Calculated properties

Crystal	System	Theory	Remark	Shortest interfacial P-Mo bond, adsorbate P to substrate Mo [Å]
PH3 on clean β-Mo2N(001)	undissociated, 0.69 molecules/nm²	vdW-DF2	the surface is metastable, as it has a lower form; at best metastable, as a reacted form is lower in r2SCAN+rVV10	2.58